Calculated properties

We ran DFT (r2SCAN) on C40 VSi2 (space group P6_222) and found that its V 3d orbital occupancy per atom is 4.2, its centroid of the occupied V 3d PDOS (EF = 0) is -2.13 eV, its Si 3p orbital occupancy per atom is 2.8 and its centroid of the occupied Si 3p PDOS (EF = 0) is -4.81 eV.
We ran DFT (r2SCAN) on cubic Nd3Ni6Ga2 (space group Im-3m) and found that its principal EFG component Vzz at the Ni site is -2.40 ×10²¹ V/m², its asymmetry parameter of the electric field gradient at Ni is 0.01, its Ni quadrupolar coupling magnitude is 9.40 MHz, its highest NQR transition frequency for Ni is 4.70 MHz, its principal EFG component Vzz at the Ga site is 3.30 ×10²¹ V/m² and its asymmetry parameter of the electric field gradient at Ga is 0.00.